Calculated properties

Task: estimate the DFT-HSE06 result for the (100) surface of CdZn4O5 (space group I-4) (11.0 Å film).
Answer: VBM depth below vacuum 6.77 eV

Q: What does DFT-r2SCAN give for Ga5Ni (space group I4/mcm) (remark: doubtful)?
A: The electronic DOS in a window of about ±0.4 eV centered on the Fermi energy is 0.233 states/eV per atom.

Task: estimate the MACE-MPA-0 (machine-learned potential) result for a neutral O vacancy (site 1 of 3) in YGaO3 (space group C2/c) (40-atom cell, from the pure elements).
Answer: formation energy 5.41 eV

Task: estimate the DFT (LDA) result for Al3Ge2Sc2 (space group C2/m).
Answer: electronic DOS in a window of about ±0.2 eV centered on the Fermi energy 0.328 states/eV per atom

Task: estimate the DFT-r2SCAN result for AuPd8Sn2(010) surface (space group Immm) (10.8 Å thick film).
Answer: WF 4.81 eV

Task: estimate the DFT-HSE06 result for the neutral v_Te defect (site 4 of 5) in Cd5MgSTe5 (space group P3m1) (36-atom host supercell).
Answer: calculated largest energy gap near the Fermi level 1.313 eV and calculated electronic gap between occupied and empty levels 1.313 eV

Task: estimate the DFT-PBEsol result for a neutral Ag vacancy (next to 3 P) in Eu2Ag2PAs (space group P-6m2) (24-atom cell) (remark: doubtful: the average over energy may be far from the value at the Fermi level itself, and can even change the other way).
Answer: electronic DOS in a window of about ±0.4 eV centered on the Fermi energy 2.735 states/eV per atom

Task: estimate the HSE06+D3 result for FI2KSn (space group P21/m).
Answer: volume 33.0 Å3/atom

Q: What does MACE-MPA-0 (machine-learned potential) give for Al3NiTi (space group Cmcm) (remark: doubtful: it relaxed to a cell whose proportions differ from the given one's by over 8%)?
A: The volume is 14.7 Å3/atom.

Q: What does DFT-r2SCAN give for AlMgY(10-10) surface (space group P-62m) (19.0 Å thick film)?
A: The γ_surf is 1.42 J/m2.

Q: What does DFT-PBEsol give for the neutral v_Cs defect in As2Cs2Ge (space group Ibam) (30-atom supercell, elemental reference states)?
A: The formation energy is 1.95 eV.

Q: What does DFT-r2SCAN give for a neutral In vacancy (site 1 of 3) in In5Al (space group Cmmm) (36-atom cell)?
A: The electronic DOS in a window of about ±0.4 eV centered on the Fermi energy is 0.446 states/eV per atom.

Q: What does DFT-PBEsol give for the Mg_Nb defect in CGaNb2 MAX phase (space group P63/mmc) (1-in-16 replacement)?
A: The substitutional energy is 1.66 eV.

Task: estimate the DFT-PBEsol result for Co4FeGe(110) surface (space group C2/m) (12.6 Å thick film).
Answer: net magnetization 1.31 μB per atom

Task: estimate the PBEsol+U result for the (110) surface of MgMnBi2S4Br2 (space group C2/m) (11.1 Å film) (remark: not the ground state).
Answer: maximum site-projected spin moment 4.566 Bohr magnetons

Q: What does LDA (VWN) give for CdF4Rb2(001) surface (space group I4/mmm) (6.9 Å thick film) (remark: doubtful: it includes the strain energy of another functional's geometry)?
A: The γ_surf is 0.26 J/m2.

Task: estimate the SG4 result for the (110) surface of Y2AuP2O (space group C2/m) (11.5 Å film) (remark: doubtful: it includes the strain energy of another functional's geometry).
Answer: γ_surf 1.22 J/m2

Task: estimate the DFT-r2SCAN result for Co8Si(110) surface (space group I4/mmm) (10.4 Å thick film).
Answer: electronic DOS in a window of about ±0.2 eV centered on the Fermi energy 0.632 states/eV per atom, spin polarization near EF -49.62 % and maximum site-projected spin moment 1.928 Bohr magnetons

Q: What does r2SCAN+D3(BJ) give for Bi2Cs2Pd(010) surface (space group Cmcm) (15.1 Å thick film)?
A: The γ_surf is 0.23 J/m2.

Q: What does DFT-PBEsol give for Al4Co2PtRu(11-20) surface (space group R-3m) (8.3 Å thick film)?
A: The γ_surf is 2.14 J/m2.

Q: What does DFT-r2SCAN give for Ir substituting for Sr (4-fold site) in SrHfO3 (space group Cmcm) (1 in 8) (remark: doubtful: two programs disagree under PBEsol)?
A: The maximum site-projected spin moment is 2.059 Bohr magnetons.

Q: What does r2SCAN-L give for the Rb_Cs defect in Cs2ErF6Na (space group I4/mmm) (1-in-6 replacement) (remark: not the ground state)?
A: The maximum site-projected spin moment is 2.902 Bohr magnetons.

Q: What does DFT-r2SCAN give for the (11-20) surface of In4GaTe3Se2 (space group R-3m) (6.3 Å film)?
A: The electronic DOS in a window of about ±0.2 eV centered on the Fermi energy is 0.234 states/eV per atom.

Task: estimate the DFT-PBEsol result for the neutral v_Mg defect (next to 10 Mg and 2 Y) in Mg14MnY (space group P-6m2) (32-atom host supercell).
Answer: average outward breathing displacement of the defect's nearest neighbours 0.028 angstrom and max. displacement of host atoms 1.742 angstrom